Computed values

rhombohedral B₂FeO₆V (No. 148), transition: Curie
functional: PBE force theorem, mean field
Curie temperature TC in the mean-field approximation (force theorem): 417 K

monoclinic Cr₂KSe₄Tl (No. 10), transition: Curie
functional: PBE force theorem, mean field
Curie temperature TC in the mean-field approximation (force theorem): 233 K

orthorhombic CoMnSi (No. 62), transition: Curie
functional: PBE force theorem, mean field
Curie temperature TC in the mean-field approximation (force theorem): 757 K

tetragonal manganese dihydride (MnH₂) (No. 139), transition: Curie
functional: PBE force theorem, mean field
Curie temperature TC in the mean-field approximation (force theorem): 1340 K

cubic LaMnNi₄ (No. 216), transition: Curie
functional: PBE force theorem, mean field
Curie temperature TC in the mean-field approximation (force theorem): 299 K

hexagonal Lu₆Sb₂V (No. 189), transition: Curie
functional: PBE force theorem, mean field
Curie temperature TC in the mean-field approximation (force theorem): 95 K

L12 MnNi3 (Pm-3m), transition: Curie
functional: PBE force theorem, mean field
Curie temperature TC in the mean-field approximation (force theorem): 1111 K